[PBE0] Mo3WS2Te6 (space group Imm2, No. 44), neutral Te-site vacancy (next to 3 Mo), periodic cell with 24 atoms (remark: doubtful: the moment doesn't fit the electron count, so bands are partly filled on this k-mesh): calculated gap between the highest occupied and lowest unoccupied levels = 0.000 eV, total spin magnetic moment of the cell = 1 μB, max. atomic spin moment m_s = 0.741 μB
[LDA] Zn4CdTe5 (space group Cm, No. 8), neutral Zn-site vacancy (site 4 of 4), periodic cell with 30 atoms (remark: doubtful): total spin magnetic moment of the cell = 0.000 μB
[r²SCAN] In4NiPt2 (space group R-3m, No. 166): lattice constant a = 4.247 Å, unit cell dimension c = 27.37 Å, volumetric mass density = 10.58 g/cc, ⟨d_NN⟩ = 2.640 Å, shortest interatomic distance = 2.548 Å
[BEEF-vdW] Pd2US4 (space group C2/c, No. 15), Se atom occupying a S lattice site, 1 out of 16: total spin magnetic moment of the cell = 8 μB, max. atomic spin moment m_s = 2.108 μB
[optPBE-vdW] TiCoNi2Al2 (space group Cmmm), (010) surface, 12.4 Å film: work function = 4.92 eV
[rVV10] AuAl (space group Pnma), (100) surface, 6.2 Å film: specific surface energy = 1.14 J/m2
[HSE06] gallium(III) antimonide (GaSb) (space group P42/mnm, No. 136), (001) slab, 6.5 Å thick: conduction band minimum below the vacuum level = 4.65 eV; vs lab value: GaSb (cubic, F-43m): electron affinity 4.06 eV (300 K)
[r²SCAN] Zn2HgSe2Te (space group P3m1, No. 156): enthalpy of formation = -0.55 eV per atom